Calculated properties

| Crystal | Symmetry | Functional | Heat of formation [eV atom⁻¹] | observed |
|---|---|---|---|---|
| ZnHf3N2 | P63/mmc | r2SCAN | -1.29 | - |
| Sr2ZnIn4Ga3 | P-4m2 | r2SCAN | -0.41 | - |
| In2 Mg3 Pd3 | Immm, #71 | r2SCAN | -0.55 | - |
| I4 Na1 Sr1 Tl1 | Imma, #74 | r2SCAN+rVV10 | -1.41 | - |
| LiBr·H2O | Pmma, #51 | r2SCAN+rVV10 | -1.37 | LiBr(H2O) (phase not stated): formation enthalpy -662.3 kJ/mol, or -1.373 eV/atom (298.15 K) |
| Ag2 Al1 Ca1 S4 | I-42m, #121 | r2SCAN | -1.03 | - |
| Ge1 P2 Sr1 | I-42d, #122 | r2SCAN | -0.68 | - |
| B6 Nb2 Ti3 | Cmmm, #65 | r2SCAN | -0.94 | - |
| SrRh2Sn4 | Pnma | r2SCAN | -0.57 | - |
| Sc3Co2Ru | P4/mmm | r2SCAN | -0.39 | - |
| Cu1 Pt1 Rh6 | C2/m, #12 | r2SCAN | 0.01 | - |
| Mn1 O7 P2 Rb1 | P21/c, #14 | r2SCAN+U | -2.46 | - |
| Au1 Cu1 In1 Ni1 | F-43m, #216 | r2SCAN | -0.07 | - |
| Bi2 In3 Mg1 | I41/amd, #141 | r2SCAN+rVV10 | -0.04 | - |
| Li2Sn3(P2O7)2 | P-1 | r2SCAN | -2.13 | - |
| LaMg4Ni2 | P42/mnm | r2SCAN | -0.13 | - |
| Ga9 Sr3 Zn2 | Immm, #71 | r2SCAN | -0.39 | - |
| Rb2KLuI6 | Fm-3m | r2SCAN+rVV10 | -1.58 | - |
| spodiosite-type Ca2CrO4Cl | - | r2SCAN+U | -2.71 | - |
| Am(NO3)(SO4)·3H2O | P21/m | r2SCAN+rVV10 | -1.39 | - |
| Rb3 Sb1 Te6 Tm2 | C2/m, #12 | r2SCAN+rVV10 | -1.28 | - |
| calcium selenate | P6422, #181 | r2SCAN | -1.79 | CaSeO4 (phase not stated): formation enthalpy -265.25 kcal/mol, or -1.9171 eV/atom (298 K) |
| NiAs-type CuSn | P63/mmc | r2SCAN | 0.01 | - |
| Co1 In3 Si2 Y3 | P-62m, #189 | r2SCAN | -0.60 | - |